First-principles data

Task: estimate the r2SCAN ΔSCF on HSE06 geometries result for a Si atom (bonded to 3 O at 1.61 to 1.64 Å and 1 N at 1.71 Å; bonded to the added N; 3.2 Å into the amorphous SiO2 from the interface) at a Si dangling bond (backed by three O) with added NH2 (charge 0; 2.7 Å into the amorphous SiO2 from the interface) in a stack of SiO2 on (001) silicon (remark: atoms' shifts narrowly missed their lab check; one small model of the interface; the frozen core made Si's shifts 12% too large in test molecules).
Answer: core-level Si 2p binding-energy shift (relative to the same atom without the defect) 0.26 eV